Crystal	Space group	System	Method	tin isomer shift referenced to SnO2 or CaSnO3 [mm/s]	Mössbauer quadrupole splitting of tin [mm/s]	V_zz at the Sn nucleus [×10²¹ V/m²]	EFG asymmetry (Sn)
monoclinic I6Sn2V	C2/m	Sn-119 Mossbauer data	r2SCAN+rVV10	4.04	-0.12	1.39	0.48
Ta6NiSn2	P-62m	119Sn Mössbauer spectrum	r²SCAN	1.52	-0.83	9.96	0.00